Calculated properties

## alpha-phase Al2O3 with a clean exposed (0001) plane, ordered monolayer of the sulfonic acid C6H6O3S (R-SO3H → RSO3* + H*, R = phenyl, H* on a surface anion), surface density 5.11 molecules per nm², 2 in each cell
rev-vdW-DF2 results
remark: this kind of calculation missed its lab check; includes a rearrangement of the surface
monolayer thickness d between the uppermost atoms of the uncoated substrate and of the molecules, neglecting H: 7.1 Å

## pristine p(2×2)-reconstructed Ge(100) with buckled dimers, N atom (in N2, which has no bond to the surface; bonded to N; one of 2 alike) of reacted N2O (split into N2 (with no bond to the surface) and O (on Ge)), surface coverage 0.78 nm⁻²
HSE06 ΔSCF on r²SCAN+rVV10 geometries results
remark: other products may be lower; less sure, as electrons probably drifted into a level that the hole pulls down; a charge-transfer final state, so the main line may lie higher
binding energy Eb of the nitrogen 1s level with respect to the vacuum level of the surface without adsorbates (calibrated to one measured line): 406.04 eV

## surface reaction CO2(a) → CO(a) + O(a) on Mo(110) at a pre-existing CO coverage of 10.7 nm⁻², lateral cell area: 1.12 nm²
rev-vdW-DF2 results
remark: the saddle is mainly another motion than the bond's breaking
stretched C-O bond length in the TS geometry (bond breaking): 1.37 Å
ν‡ (magnitude of the imaginary frequency, fixed slab): 157 cm-1
Bader charge on the adsorbate in the transition state (net): -1.12 e
zero-point energy correction to the forward activation energy: -0.06 eV

## vapor-phase elimination of atomic Cl from TaCl3Br to give TaCl2Br
B2GP-PLYP-D3(BJ)//ωB97X-D3(BJ) results
remark: not checked against measurements; a ground state's spin is unsure
bond dissociation energy D_0: 4.53 eV

## Ge-substituted Pbca Hf0.5Zr0.5O2 (antipolar orthorhombic), Ge/(all cations) = 3.12%, fully relaxed Zr16Hf15GeO64 supercell, one special quasi-random structure
LDA results
remark: not checked against measurements
energy difference from the polar Pca2_1 phase, E − E(Pca2_1): -5.5 meV per formula unit

## amorphous ternary oxide containing gallium and zinc in a mole ratio of 5 to 1, O atom (bonded to 3 Ga; 2.73 Å from the defect) at interstitial H (charge +1; as a hydroxyl; nearest metals Ga at 2.3 Å, Ga at 2.4 Å, Ga at 2.5 Å, Ga at 2.5 Å and Ga at 3.1 Å)
r2SCAN results
remark: such values missed their lab check; a learned potential made the glass
C_Q (e²qQ/h) of ¹⁷O: 6.14 MHz
EFG asymmetry parameter η: 0.27

## HF on clean TiN(100), coverage 0.86 per nm², reacted: split into F (on Ti) and H (on Ti), 1 F-H bond opened
r²SCAN+rVV10 results
dispersion component of the adsorption energy from the nonlocal correlation functional: -0.07 eV

## Σ5 (210)[001] symmetric tilt grain boundary in fcc Ir, loaded normal to the GB at 0 K, lateral dimensions fixed, 30-site bicrystal, minimum width 3.9 Å, GB spacing 13 Å, 450 eV cutoff, strain relative to the clean bicrystal length, tension positive
RPBE results
remark: not fully relaxed; a rearranged structure's, as it has already given way in part
normal stress σ at a strain of 9%: 16.0 GPa

## beta-Si3N4, C_{Si}-V_{N} pair, charge -2, C1 symmetry, atom: the defect's C, with 2 N and 1 Si as neighbours
PBEsol at r²SCAN's lattice results
remark: further local modes may be missing
highest local vibrational mode (LVM) frequency with only this atom allowed to move: 869 cm-1

## reaction cyclo[C(CH3)(Si)CHCHCHCH]* → (MeCp)* + Si* on Si-terminated PtSi(011) (axes b < a < c)
harmonic transition-state theory on r²SCAN+rVV10//rev-vdW-DF2 results
remark: the same calculation in rev-vdW-DF2 missed its lab check on barriers
log10 kf(200 °C) in s⁻¹: 4.5
log10 kf(300 °C) in s⁻¹: 6.3
log10 kf(400 °C) in s⁻¹: 7.6
log10(k_rev/s⁻¹) at 300 °C, per site at unit coverages: 4.7

## aqueous cleavage of the Si-O bond of Si(OH)3-OCH3 (a cluster model of deposited SiO2) by F⁻, with 3 extra explicit water molecules and 1 M etchant, via an associative route
ωB97M-V/SMD//B3LYP-D4 results
remark: this method missed its lab check
Gibbs free energy of activation ΔG‡ at 25 °C for the greatest climb from the reactants or any previously reached minimum: 71.6 kJ/mol
log10 of the Eyring rate constant per bond (s⁻¹) at 25 °C and 1 M etchant: 0.2
log_10 of the per-bond second-order Eyring rate constant (M⁻¹ s⁻¹) at 25 °C in the dilute limit: 0.2

## Sn-alloyed polar Pca2₁ ZrO2 with Sn on 12.5% of cation sites, fully relaxed, one Zr28Sn4O64 SQS, uniform shift-across (SA) switching path through Pbcm, O passing through the cation planes
r²SCAN+rVV10 results
remark: not checked against measurements
ferroelectric switching barrier: 129.6 meV per formula unit
reaction energy of polarization switching, E_final − E_initial, without dopant rearrangement: 0.3 meV per formula unit
switched charge density along c divided by two (Ps): 71.3 μC/cm²

## hexagonal La2O3 in P-3m1, interstitial Mg
r2SCAN results
remark: this charge state isn't settled
shortest Mg–O separation, defect charge +2: 2.21 Å
shortest Mg–O separation, defect charge 0: 1.97 Å

## AlMe3 adsorbed on Si(100)-(2×1), with one Cl on each dimer atom, coverage 0.85 per nm², intact
r²SCAN+rVV10 results
remark: at best metastable, as a reacted form is lower in r2SCAN+rVV10
net Bader charge of the adsorbate: 0.01 e
E_vac(after adsorption) − E_vac(before adsorption): 0.18 eV

## amorphous form of In2O3, O atom (bonded to 4 In; 2.45 Å from the defect) at an O vacancy holding one H (charge +1; as H on metal; the missing O was bonded to 4 In; nearest metals In at 2.0 Å, In at 2.1 Å, In at 2.4 Å, In at 2.4 Å and In at 3.7 Å)
r2SCAN results
remark: not checked against measurements; a learned potential made the glass; without the cell's charged background, about 0.2 eV higher per unit of positive charge; with the core hole its sign may differ
O 1s binding energy shift in the initial-state approximation, relative to the O mean in the pristine film: 0.47 eV
initial-state O 1s core-level binding energy shift relative to the same atom in the defect-free structure: 0.44 eV

## Pb2ZrTiO6 in R3m, Hf on Pb's site, on the 3a site with 9 O neighbours at a mean 2.77 Å
HSE06 results
shortest Hf–O separation, defect charge +2: 1.97 Å
off-centre displacement of the Hf atom at charge +2: 0.68 Å
shortest Hf–O separation, defect charge +1: 1.97 Å
off-centre displacement of the Hf atom at charge +1: 0.70 Å

## AlOs in Pm-3m, no. 221, 0.2 at% Os above stoichiometry
RPBE + transition-state theory with r²SCAN vibrations results
remark: the same calculation in r2SCAN missed its lab check on diffusion in compounds; a lower path may exist; uses lower magnetic states in which it wasn't relaxed
activation energy for net-transport (not tracer) diffusion of Al at 300 °C: 3.50 eV
log₁₀ of the Al diffusivity for net mass transport (not the tracer diffusivity) in cm²/s at 100 °C: -53.8
log₁₀ of the Al diffusivity for net mass transport (not the tracer diffusivity) in cm²/s at 300 °C: -37.3
log₁₀ of the Al diffusivity for net mass transport (not the tracer diffusivity) in cm²/s at 400 °C: -32.7

## hydroxylated α-cristobalite SiO2(101) with 4.9 single silanols per nm², reaction O-Ru(C5H5)* + H2 → O-RuH* + CpH (co-reactant's ligand exchange; following O-H* + RuCp2 → O-Ru(C5H5)* + CpH; the grafted Ru is bonded to one O and one OH of the surface), lateral cell area of 1.63 nm²
rev-vdW-DF2//r²SCAN+rVV10 results
remark: r2SCAN+rVV10 missed its lab check on barriers; a spin crossing wasn't calculated
activation energy with respect to the adsorbed reactant: 1.42 eV
apparent activation energy (TS relative to the separated reactants): 1.06 eV
Ea,rev (from adsorbed products): 0.92 eV
overall reaction barrier, maximum energy rise from any state to a subsequent state, including product desorption: 3.36 eV

## HfO2 (polar orthorhombic Pca2₁) doped with Sr on 3.12% of the cation sublattice and charge-balanced by vacancies on 1.56% of O sites, epitaxially strained to the (111) plane of the polar phase at +3% biaxial strain, in its own lowest-energy orientation, single Hf31SrO63 SQS
r²SCAN+rVV10 results
effective coordination number (ECN) of Sr: 6.3
mean Sr bond length: 2.458 Å
effective coordination number (ECN) of Hf: 6.4
mean Hf bond length: 2.136 Å
effective coordination number (ECN) of O: 3.3
mean O bond length: 2.139 Å

## AuCu3-type Sn3Y in Pm-3m, no. 221, Fuchs–Sondheimer p = 0, no grain-boundary scattering, averaged over orientations
PBEsol + a Boltzmann size-effect model results
remark: not checked against measurements; its bulk resistivity comes from a calculation that missed its lab check; the phonons aren't converged
electrical resistivity at T = 295 K for a square cross-section interconnect line with 5 nm width: 38.9 micro-ohm cm
electrical resistivity at T = 295 K for a square cross-section interconnect line with 10 nm width: 29.8 micro-ohm cm
electrical resistivity at T = 295 K for a square cross-section interconnect line with 20 nm width: 25.4 micro-ohm cm
electrical resistivity at T = 295 K for a square cross-section interconnect line with 50 nm width: 22.9 micro-ohm cm

## InGaZnO4 in P2/m, Pt on Ga's site, with its cations ordered, net spin 1 μB at charge +2 and 0 μB at charge +1
HSE06 results
(2+/1+) defect level above the top of the valence band: 0.42 eV
(2+/1+) defect level below the bottom of the conduction band: 2.60 eV

## non-crystalline Ti42Si8N50, nonmagnetic calculation
r2SCAN results
remark: not checked against measurements; a learned potential made the glass
material density: 4.37 g/cc
density of states at the Fermi level: 0.34 states/(eV atom)

## Cu vacancy on Al/Cu-terminated D513 Cu2Al3(10-10), bulk-truncated surface, most stable termination
PBEsol results
remark: the same calculation in r2SCAN missed its lab check on pure metals' adatoms; its lowest form is Cu vacancy plus Al on Cu's site plus Cu on Al's site; this ideal face wouldn't be stable in equilibrium
migration barrier along [010]: 1.50 eV
barrier height for diffusion in the [010] direction (lowest metastable state on the path taken as zero): 1.42 eV
migration barrier perpendicular to [010]: 1.04 eV
energy barrier for migration transverse to [010] from the lowest metastable minimum on the path: 0.96 eV

## w-GaN:B with B at 25% of cation sites, fully relaxed Ga36B12N48 supercell, one special quasi-random structure
LDA results
remark: not checked against measurements
open-circuit longitudinal sound velocity along the c axis: 8.49 km/s